According to r2SCAN+SOC, PdPtGe (I4̄m2) (remark: doubtful: it includes the strain energy of another functional's geometry) has a formation energy from the elements of -0.43 eV/atom.